Calculated properties

Within RPBE, the (11-20) surface of LaY2LuO6 (P3m1) (5.5 Å film) is found to have an ionization energy of 3.63 eV.
Cu3In2AlO6(010) surface (C2/m, monoclinic) (4.8 Å thick film) was studied in DFT-LDA, where its ionization energy equals 4.71 eV.